RPBE run on Ti3WSi8 (No. 6) finished: density of states within about 0.4 eV of the Fermi level = 0.420 states/eV per atom
RPBE run on Ag3Zn3Ga2 (Amm2) finished: density of states within about 0.4 eV of the Fermi level = 0.261 states/eV per atom
r2SCAN meta-GGA run on ordered Fe2As0.5P0.5 (No. 99), point defect Zn(As), 25% Zn substitution (remark: not the ground state) finished: density of states within about 0.4 eV of the Fermi level = 0.781 states/eV per atom, spin polarisation near the Fermi level = -32.50 %, net spin moment of the cell = 35.96 μB, largest spin moment on one atom = 2.697 μB
r2SCAN meta-GGA run on ZrTiSi4 (Amm2) finished: density of states within about 0.4 eV of the Fermi level = 0.242 states/eV per atom
DFT (PBEsol) run on SnGe3 (P63mc), neutral Ge vacancy (next to 3 Ge and 1 Sn), 32-atom cell finished: density of states within about 0.4 eV of the Fermi level = 0.166 states/eV per atom
WC run on Al8N5P3 (P3m1) finished: density of states within about 0.4 eV of the Fermi level = 0.060 states/eV per atom
DFT (PBEsol) run on CaF2-type NiSi2, point defect Sb(Si), sublattice concentration 1/16 finished: density of states within about 0.4 eV of the Fermi level = 0.320 states/eV per atom
DFT (PBEsol) run on ordered Ba0.75Sr0.25 (No. 225) finished: density of states within about 0.4 eV of the Fermi level = 1.436 states/eV per atom, shear modulus (Hill average) = 6.17 GPa, Young's modulus (Hill average) = 15.41 GPa, energy of mixing from Sr and Ba in the Im-3m structure = 3.231 meV/atom, Poisson's ratio (Hill average) = 0.248
DFT (PBEsol) run on SnSi2Ge3 (No. 156), point defect V(Si)^{0} (site 2 of 2), 24-atom supercell finished: density of states within about 0.4 eV of the Fermi level = 0.239 states/eV per atom
DFT (PBEsol) run on Fe3C (No. 62), point defect Co(Fe) (13-fold site), sublattice concentration 1/24 finished: density of states within about 0.4 eV of the Fermi level = 0.958 states/eV per atom, spin polarisation near the Fermi level = -5.96 %, net spin moment of the cell = 38.85 μB, largest spin moment on one atom = 1.762 μB
vdW-DF-cx run on Ni2Si (No. 62), point defect V(Si)^{0}, 24-atom supercell finished: density of states within about 0.4 eV of the Fermi level = 0.485 states/eV per atom
DFT (PBEsol) run on TaNbC2 (P3) finished: density of states within about 0.4 eV of the Fermi level = 0.536 states/eV per atom
DFT (PBE) run on Ge4CSi3 (P3m1) finished: density of states within about 0.4 eV of the Fermi level = 0.111 states/eV per atom, energy of mixing from Ge5Si3 and C5Si3 in the P3m1 structure = 271.4 meV/atom
PW91 run on Pd2Si (No. 139), point defect Au(Pd), +1.5% (001) epitaxial strain, dopant fraction 1/16 finished: density of states within about 0.4 eV of the Fermi level = 0.441 states/eV per atom
r2SCAN meta-GGA run on Si5C (No. 119), point defect N(C), sublattice concentration 1/5 finished: density of states within about 0.4 eV of the Fermi level = 0.098 states/eV per atom
DFT-LDA run on rock-salt ZrN (No. 225), point defect C(N), sublattice concentration 1/16 finished: density of states within about 0.4 eV of the Fermi level = 0.315 states/eV per atom